- C16H32In2N4 (P-1): r2SCAN+rVV10 shifted to the HSE06 gap principal refractive index at 589 nm (31° from a) 1.63, refractive index at 589 nm in a direction 28° from the b axis 1.75, refractive index n for 589 nm light polarised at 25° to the c axis 1.78
- Ag2PbSnCl6 (R3): r2SCAN+rVV10 shifted to the HSE06 gap real part of the refractive index at 589 nm with the electric field perpendicular to c 2.13, refractive index at 589 nm for light polarized along c 2.06
- Bi2FeAlO6 (R3): r2SCAN+U shifted to the HSE06 gap real part of the refractive index at 589 nm with the electric field perpendicular to c 2.47, refractive index at 589 nm for light polarized along c 2.39
- Bi4Ti3O12 (C2/m): r2SCAN shifted to the HSE06 gap + SOC refractive index n for 589 nm light polarised at 46° to the c axis 2.44, refractive index n_b at 589 nm 2.57, principal refractive index at 589 nm (39° from a) 2.58 [experimental value: Bi4Ti3O12 (phase not stated): refractive index = 2.6725 (at 589 nm)]